{"formula": "orthorhombic BaCuSn₂(001) slab", "sg": "Cmcm", "case": "9.2 Å film", "xc": "LDA", "E_vac − EF [eV]": 3.85}
{"formula": "tetragonal AuPSr(100) slab", "sg": "I4₁md", "case": "6.4 Å film", "xc": "r2SCAN", "remark": "doubtful", "E_vac − EF [eV]": 3.48}
{"formula": "GdCuGa3", "sg": "I4mm", "case": "(100) surface, 6.1 Å film", "xc": "PBEsol", "E_vac − EF [eV]": 4.13}
{"formula": "Sc4Pt3Ga", "sg": "R-3m", "case": "(11-20) surface, 4.6 Å film", "xc": "HSE06", "E_vac − EF [eV]": 3.64}
{"formula": "rhombohedral AlBa₂Zn(112̄0) slab", "sg": "R3m", "case": "6.7 Å film", "xc": "r2SCAN+SOC", "E_vac − EF [eV]": 2.61}
{"formula": "BaSr8Ca4", "sg": "I4/m", "case": "(100) surface, 14.8 Å film", "xc": "SOGGA", "E_vac − EF [eV]": 2.58}
{"formula": "LaYPdCu", "sg": "F-43m", "case": "(110) surface, 5.0 Å film", "xc": "PBEsol", "E_vac − EF [eV]": 2.72}
{"formula": "tetragonal AgHfPd₂(110) slab", "sg": "P4/mmm", "case": "9.6 Å film", "xc": "HSE06", "E_vac − EF [eV]": 4.35}
{"formula": "Mg2YPd4Al", "sg": "R-3m", "case": "(11-20) surface, 6.8 Å film", "xc": "HISS", "E_vac − EF [eV]": 3.87}
{"formula": "tetragonal Ga₂NiRhSr(100) slab", "sg": "I4̄m2", "case": "8.2 Å film", "xc": "PBEsol", "E_vac − EF [eV]": 3.83}
{"formula": "hexagonal Al₃Hf₂Ti(101̄0) slab", "sg": "P6₃/mmc", "case": "4.6 Å film", "xc": "r2SCAN+SOC", "E_vac − EF [eV]": 3.95}
{"formula": "Ca2Pd4InSn", "sg": "P-3m1", "case": "(10-10) surface, 7.9 Å film", "xc": "AM05", "E_vac − EF [eV]": 3.04}
{"formula": "rhombohedral In₃Se(112̄0) slab", "sg": "R3̄m", "case": "9.8 Å film", "xc": "LDA", "E_vac − EF [eV]": 4.22}
{"formula": "tetragonal Mn₃Ni₂(110) slab", "sg": "P4/mmm", "case": "7.8 Å film", "xc": "HSEsol", "E_vac − EF [eV]": 3.98}
{"formula": "hexagonal N₂ScTa(112̄0) slab", "sg": "P6₃/mmc", "case": "6.1 Å film", "xc": "PBEsol", "E_vac − EF [eV]": 3.00}
{"formula": "tetragonal AgTi₂Zr₃(110) slab", "sg": "P4/mmm", "case": "8.7 Å film", "xc": "r2SCAN", "E_vac − EF [eV]": 3.89}